First-principles data

Calculations on an O atom (bonded to 2 In and 2 Ga; 2.96 Å from the defect) at interstitial H (charge +1; as a hydroxyl; nearest metals Ga at 2.3 Å, In at 2.6 Å, Ga at 2.7 Å, In at 2.9 Å and In at 2.9 Å) in amorphous In-Ga oxide (In:Ga = 1:5) with LAK on r²SCAN geometries (remark: such values missed their lab check; a learned potential made the glass) yield a nuclear quadrupole coupling constant C_Q of ¹⁷O of -4.22 MHz. Calculations on an O atom (bonded to 2 In and 1 Zn; 3.21 Å from the defect) at an O vacancy (charge 0; the missing O was bonded to 2 In and 1 Ga; nearest metals In at 1.5 Å, In at 2.0 Å, Ga at 2.1 Å, Ga at 3.2 Å and Zn at 3.4 Å) in a-InGaZnO (In:Ga:Zn = 2:1:2) with HSE06 on r²SCAN geometries (remark: such values missed their lab check; a learned potential made the glass) yield a nuclear quadrupole coupling constant C_Q of ¹⁷O of 4.06 MHz. Calculations on an O atom (bonded to 4 Zn at 1.93 to 1.99 Å) in amorphous Ga-Zn oxide (Ga:Zn = 1:5) (defect-free, quenched sample 4) with LAK on r²SCAN geometries (remark: such values missed their lab check; a learned potential made the glass) yield a nuclear quadrupole coupling constant C_Q of ¹⁷O of 1.17 MHz. Calculations on an O atom (bonded to 3 In and 1 Ga; 2.65 Å from the defect) at an O vacancy (charge +2; the missing O was bonded to 2 In and 2 Ga; nearest metals Ga at 2.0 Å, Ga at 2.1 Å, In at 2.6 Å, In at 2.7 Å and In at 3.6 Å) in amorphous indium-gallium oxide (3:1 In:Ga) with r²SCAN (remark: such values missed their lab check; a learned potential made the glass) yield a nuclear quadrupole coupling constant C_Q of ¹⁷O of -2.51 MHz and an EFG tensor asymmetry of 0.88. Calculations on an O atom (bonded to 2 In and 1 Ga; 3.40 Å from the defect) at interstitial H (charge +1; as a hydroxyl; nearest metals Ga at 2.4 Å, Ga at 2.5 Å, In at 3.0 Å, Ga at 3.2 Å and Ga at 3.3 Å) in amorphous indium-gallium oxide (1:2 In:Ga) with HSE06 on r²SCAN geometries (remark: such values missed their lab check; a learned potential made the glass; includes a lasting rearrangement of the glass) yield a nuclear quadrupole coupling constant C_Q of ¹⁷O of -4.59 MHz. With LAK on r²SCAN geometries, we obtain for an O atom (bonded to 2 In and 1 Ga at 1.87 to 2.02 Å) in amorphous In-Ga-Zn oxide (In:Ga:Zn = 10:1:1) (defect-free, quenched sample 5) (remark: such values missed their lab check; a learned potential made the glass) a nuclear quadrupole coupling constant C_Q of ¹⁷O of 4.67 MHz. With LAK on r²SCAN geometries, we obtain for an O atom (bonded to 1 Ga and 2 Zn; 3.52 Å from the defect) at an O vacancy (charge +2; the missing O was bonded to 1 Ga and 3 Zn; nearest metals Ga at 2.1 Å, Zn at 2.2 Å, Zn at 2.3 Å, Zn at 2.4 Å and Zn at 3.7 Å) in amorphous gallium-zinc oxide (1:1 Ga:Zn) (remark: such values missed their lab check; a learned potential made the glass) a nuclear quadrupole coupling constant C_Q of ¹⁷O of 5.22 MHz. Calculations on an O atom (bonded to 3 In and 1 Zn; 3.22 Å from the defect) at an O vacancy with two H 4.3 Å away (charge 0; as two H on metals; the missing O was bonded to 4 In; the metals nearest to the vacant site are In at 2.2 Å, In at 2.7 Å, In at 2.7 Å, In at 2.9 Å and Zn at 3.0 Å) in amorphous indium-zinc oxide (1:2 In:Zn) with HSE06 on r²SCAN geometries (remark: such values missed their lab check; a learned potential made the glass; includes a lasting rearrangement of the glass) yield a nuclear quadrupole coupling constant C_Q of ¹⁷O of 2.21 MHz. With HSE06 on r²SCAN geometries, we obtain for an O atom (bonded to 2 In, 1 Ga and 1 Zn; 3.38 Å from the defect) at interstitial H (charge +1; as a hydroxyl; nearest metals Ga at 2.4 Å, Zn at 2.5 Å, Ga at 2.7 Å, Zn at 2.8 Å and In at 2.9 Å) in amorphous In-Ga-Zn oxide (In:Ga:Zn = 1:1:2) (remark: such values missed their lab check; a learned potential made the glass) a nuclear quadrupole coupling constant C_Q of ¹⁷O of -2.93 MHz. Calculations on an O atom (bonded to 2 In and 2 Zn at 2.02 to 2.22 Å) in a-InGaZnO (In:Ga:Zn = 5:1:6) (melt-quench model no. 5, without defects) with LAK on r²SCAN geometries (remark: such values missed their lab check; a learned potential made the glass) yield a nuclear quadrupole coupling constant C_Q of ¹⁷O of -1.83 MHz. With HSE06 on r²SCAN geometries, we obtain for an O atom (bonded to 1 Ga and 2 Zn; to 1 Ga and 3 Zn without the defect; 2.81 Å from the defect) at an O vacancy holding one H (charge -1; as H on metal; the missing O was bonded to 1 Ga and 3 Zn; nearest metals Zn at 1.7 Å, Ga at 1.8 Å, Zn at 2.1 Å, Zn at 2.1 Å and Ga at 3.4 Å) in a-InGaZnO (In:Ga:Zn = 1:3:6) (remark: such values missed their lab check; a learned potential made the glass; it may ionize in a larger cell; metals trap two of the electrons, and in HSE06 such forms are almost never as stable as charge +1) a nuclear quadrupole coupling constant C_Q of ¹⁷O of 4.37 MHz. Calculations on an O atom (bonded to 2 In, 1 Ga and 1 Zn; 2.87 Å from the defect) at an O vacancy with one H 2.4 Å away (charge -1; as H on metal; the missing O was bonded to 3 In and 1 Ga; the metals nearest to the vacant site are Ga at 1.4 Å, In at 1.9 Å, In at 2.1 Å, In at 2.5 Å and Ga at 3.4 Å) in amorphous InGaZnO4 with HSE06 on r²SCAN geometries (remark: such values missed their lab check; a learned potential made the glass; it may ionize in a larger cell; metals trap two of the electrons, and in HSE06 such forms are almost never as stable as charge +1; the sign means little, as η is near 1) yield a nuclear quadrupole coupling constant C_Q of ¹⁷O of 2.22 MHz. Calculations on an O atom (bonded to 1 Ga and 2 Zn; 3.25 Å from the defect) at an O vacancy holding two H (charge +2; as one H on metal and a hydroxyl; the missing O was bonded to 1 In and 2 Ga; nearest metals Ga at 1.9 Å, In at 1.9 Å, Ga at 3.1 Å, Ga at 3.2 Å and Ga at 3.6 Å) in a-InGaZnO (In:Ga:Zn = 2:3:1) with r²SCAN (remark: such values missed their lab check; a learned potential made the glass; includes a lasting rearrangement of the glass) yield a nuclear quadrupole coupling constant C_Q of ¹⁷O of 3.99 MHz and an EFG tensor asymmetry of 0.83. Calculations on an O atom (bonded to 1 In and 3 Zn; 3.23 Å from the defect) at an O vacancy holding one H (charge +1; as H on metal; the missing O was bonded to 4 Zn; nearest metals Zn at 1.9 Å, Zn at 2.0 Å, Zn at 2.2 Å, Zn at 2.3 Å and Zn at 2.7 Å) in amorphous indium-zinc oxide (1:5 In:Zn) with HSE06 on r²SCAN geometries (remark: such values missed their lab check; a learned potential made the glass) yield a nuclear quadrupole coupling constant C_Q of ¹⁷O of 2.31 MHz. With r²SCAN, we obtain for an O atom (bonded to 2 Ga and 1 Zn; 3.07 Å from the defect) at an O vacancy (charge +2; the missing O was bonded to 1 In, 2 Ga and 1 Zn; nearest metals In at 2.4 Å, Ga at 2.5 Å, Zn at 2.7 Å, Ga at 2.8 Å and Zn at 3.2 Å) in a-InGaZnO (In:Ga:Zn = 1:4:1) (remark: such values missed their lab check; a learned potential made the glass; includes a lasting rearrangement of the glass) a nuclear quadrupole coupling constant C_Q of ¹⁷O of 4.70 MHz and an EFG tensor asymmetry of 0.37. With HSE06 on r²SCAN geometries, we obtain for an O atom (bonded to 2 In and 2 Zn; 3.92 Å from the defect) at two interstitial H from a split H2 (charge 0; as one H on metal and a hydroxyl; the metals nearest to either H are Zn at 1.8 Å, In at 2.0 Å, Zn at 2.5 Å, In at 2.6 Å and In at 2.6 Å) in amorphous indium-zinc oxide (2:1 In:Zn) (remark: such values missed their lab check; a learned potential made the glass) a nuclear quadrupole coupling constant C_Q of ¹⁷O of -3.70 MHz. With LAK on r²SCAN geometries, we obtain for an O atom (bonded to 4 Zn; 3.55 Å from the defect) at an O vacancy (charge +2; the missing O was bonded to 1 In and 3 Zn; nearest metals Zn at 2.3 Å, Zn at 2.3 Å, Zn at 2.5 Å, In at 2.5 Å and Zn at 3.1 Å) in amorphous In-Zn oxide (In:Zn = 1:3) (remark: such values missed their lab check; a learned potential made the glass; includes a lasting rearrangement of the glass; the sign means little, as η is near 1) a nuclear quadrupole coupling constant C_Q of ¹⁷O of 2.07 MHz. Calculations on an O atom (bonded to 3 In and 1 Zn; 3.51 Å from the defect) at interstitial H (charge -1; as a hydroxyl; nearest metals Zn at 2.3 Å, Zn at 2.4 Å, In at 2.5 Å, Zn at 2.7 Å and Ga at 2.8 Å) in amorphous In-Ga-Zn oxide (In:Ga:Zn = 5:1:3) with r²SCAN (remark: such values missed their lab check; a learned potential made the glass; the structure isn't a minimum in HSE06; it may ionize in a larger cell; metals trap two of the electrons, and in HSE06 such forms are almost never as stable as charge +1; includes a lasting rearrangement of the glass) yield a nuclear quadrupole coupling constant C_Q of ¹⁷O of -2.45 MHz and an EFG tensor asymmetry of 0.29. Calculations on an O atom (bonded to 4 Ga; to 3 Ga without the defect; 3.49 Å from the defect) at an O vacancy with one H 2.9 Å away (charge -1; as H on metal; the missing O was bonded to 3 Ga; the metals nearest to the vacant site are Ga at 1.3 Å, Ga at 1.6 Å, Ga at 2.6 Å, Ga at 3.5 Å and Ga at 3.5 Å) in amorphous Ga2O3 (a-Ga2O3) with LAK on r²SCAN geometries (remark: such values missed their lab check; a learned potential made the glass; metals trap two of the electrons) yield a nuclear quadrupole coupling constant C_Q of ¹⁷O of 2.44 MHz. With LAK on r²SCAN geometries, we obtain for an O atom (bonded to 2 Ga and 2 Zn; to 2 Ga and 1 Zn without the defect; 3.26 Å from the defect) at interstitial H (charge +1; as a hydroxyl; nearest metals Ga at 2.3 Å, Zn at 2.6 Å, Zn at 2.6 Å, Ga at 3.0 Å and Zn at 3.3 Å) in amorphous gallium-zinc oxide (2:1 Ga:Zn) (remark: such values missed their lab check; a learned potential made the glass) a nuclear quadrupole coupling constant C_Q of ¹⁷O of -2.87 MHz. With LAK on r²SCAN geometries, we obtain for an O atom (bonded to 4 In at 2.13 to 2.41 Å) in amorphous In-Zn oxide (In:Zn = 5:1) (defect-free, quenched sample 4) (remark: such values missed their lab check; a learned potential made the glass) a nuclear quadrupole coupling constant C_Q of ¹⁷O of -3.16 MHz. Calculations on an O atom (bonded to 1 In and 2 Ga; 3.95 Å from the defect) at interstitial H (charge -1; as a hydroxyl; nearest metals In at 2.4 Å, Ga at 2.4 Å, Ga at 2.5 Å, Ga at 2.8 Å and Ga at 3.1 Å) in amorphous indium-gallium oxide (1:1 In:Ga) with HSE06 on r²SCAN geometries (remark: such values missed their lab check; a learned potential made the glass; it may ionize in a larger cell; metals trap two of the electrons, and in HSE06 such forms are almost never as stable as charge +1) yield a nuclear quadrupole coupling constant C_Q of ¹⁷O of -4.45 MHz. Calculations on an O atom (bonded to 2 In and 1 Ga; to 3 In and 1 Ga without the defect; 2.47 Å from the defect) at an O vacancy with one H 4.1 Å away (charge -1; as H on metal; the missing O was bonded to 1 In and 2 Ga; the metals nearest to the vacant site are In at 1.6 Å, In at 1.6 Å, In at 2.9 Å, In at 3.2 Å and Ga at 3.5 Å) in amorphous indium-gallium oxide (2:1 In:Ga) with LAK on r²SCAN geometries (remark: such values missed their lab check; a learned potential made the glass; metals trap two of the electrons, and in HSE06 such forms are almost never as stable as charge +1) yield a nuclear quadrupole coupling constant C_Q of ¹⁷O of 4.52 MHz. Calculations on an O atom (bonded to 2 In and 2 Zn; 2.90 Å from the defect) at an O vacancy with one H 2.0 Å away (charge -1; as H on metal; the missing O was bonded to 3 In and 1 Zn; the metals nearest to the vacant site are Zn at 1.5 Å, In at 2.0 Å, In at 2.3 Å, In at 2.8 Å and In at 3.0 Å) in amorphous indium-zinc oxide (1:1 In:Zn) with r²SCAN (remark: such values missed their lab check; a learned potential made the glass; it may ionize in a larger cell; metals trap two of the electrons, and in HSE06 such forms are almost never as stable as charge +1; the sign means little, as η is near 1) yield a nuclear quadrupole coupling constant C_Q of ¹⁷O of -3.18 MHz and an EFG tensor asymmetry of 0.91.